Simulation summary

| compound | symmetry | case | theory | remark | effective mass of electrons [m0] |
|---|---|---|---|---|---|
| triclinic Rb2GeBr3Cl2I | #1 | - | r2SCAN | - | 0.71 |
| monoclinic LiH3O2 | #12 | - | LDA | - | 0.53 |
| trigonal ZrPt3S8 | #164 | - | r²SCAN+D3(BJ) | - | 0.63 |
| Mg3Zn2STe4 | R3m | - | HSE06 | - | 0.23 |
| orthorhombic ThSeF2 | #59 | on the lattice of ThSF2 | mTASK | doubtful | 2.35 |
| tetragonal MgZn2Se3 | #119 | - | r2SCAN | - | 0.16 |
| monoclinic Y2Si2S7 | #12 | - | PBEsol | - | 0.41 |
| tetragonal AuIn5S4Se4 | #111 | - | PBEsol | doubtful: the gap is so narrow that the bands may be inverted | 0.07 |
| tetragonal K5AgO2Se | #123 | +2% uniaxial strain along [001], other dimensions held | r2SCAN | - | 0.63 |
| tetragonal MgPb4SSe4 | #87 | +0.5% biaxial strain in the (001) plane | HSE06 | - | 0.21 |
| monoclinic K2Te5 | #12 | - | HLE17 | - | 0.20 |
| tetragonal CIN | #129 | - | r²SCAN+rVV10 | doubtful | 1.32 |
| cubic RbVN2 | #227 | - | SCAN+rVV10 | - | 0.25 |
| cubic Be3HgS4 | #215 | - | PBEsol | - | 0.21 |
| Cd2Zn2Se3Te | C2 | -1% biaxial strain in the (001) plane | PBEsol | - | 0.07 |
| cubic perovskite strontium metasilicate | - | -1% biaxial strain in the (001) plane | PBEsol | - | 0.34 |